{"compound": "La3AuAl3Si2", "space_group": "P-62m", "method": "GGA-PBEsol", "bulk modulus [GPa]": 80}
{"compound": "TiTaMo2", "space_group": "Cmcm", "method": "EAM (force field)", "bulk modulus [GPa]": 200}
{"compound": "InGa2AsSb2", "space_group": "Cm", "method": "PET-OMat-S (machine-learned potential)", "bulk modulus [GPa]": 44}
{"compound": "Ti2Au2AlIn", "space_group": "Amm2", "method": "r²SCAN", "bulk modulus [GPa]": 135}